First-principles data

| compound | symmetry | system | method | remark | result |
|---|---|---|---|---|---|
| CuO₂Sm(112̄0) surface | No. 166 | 3.6 Å thick layer | r2SCAN | - | largest on-site spin moment 4.929 μ_B |
| Ba₂V₂O₇ (barium divanadate) | No. 2 | titanium substitutional on vanadium (5-fold site), on 1 of 8 sublattice sites | PBEsol | doubtful: this method may have relaxed the cell to another structure than the given one | largest on-site spin moment 0.159 μ_B |
| AgAl₂AuCu₂Mn₂ | No. 115 | - | LDA | - | largest on-site spin moment 3.329 μ_B; MAE per atom (> 0 for easy axis) 0.012 meV per atom; uniaxial magnetocrystalline anisotropy constant Ku (positive for easy axis) 0.134 MJ/m³; atomic orbital magnetic moment (most magnetic element) 0.010 μ_B |
| Mn₄N₃Zn | No. 194 | - | HSE06 | - | largest on-site spin moment 3.212 μ_B |